| compound | symmetry | case | method | remark | result | experiment |
|---|---|---|---|---|---|---|
| TaGaN2 | P3m1 | - | DFT (PBEsol) | - | mean atomic volume 12.3 Å3/atom | - |
| HfVN2 | R3m | - | PET-OMat-S (machine-learned potential) | - | isotropic shear modulus μ (Hill approximation) 74.07 GPa; modulus of elasticity (Hill average) 194.8 GPa; second-order elastic constant C11 297.6 GPa; second-order elastic constant C12 130.9 GPa; second-order elastic constant C13 100.1 GPa; second-order elastic constant C33 325.4 GPa | - |
| ordered Mg0.5Zn0.5O | P4/mmm, no. 123 | -1.2% isotropic strain within the (001) plane | DFT (PBEsol) | doubtful | directional harmonic mean hole mass ⟨1/mh*⟩⁻¹ 0.728 m_0 | - |
| hexagonal diamond Si | P63/mmc | +1% biaxial strain in the (0001) plane | DFT (PBEsol) | - | isotropic shear modulus μ (Hill approximation) 60.19 GPa; modulus of elasticity (Hill average) 146.8 GPa; second-order elastic constant C11 177.0 GPa; second-order elastic constant C12 47.30 GPa; second-order elastic constant C13 32.95 GPa | unstrained Si (Fd-3m): shear modulus 66.5 GPa, Young's modulus 179 GPa |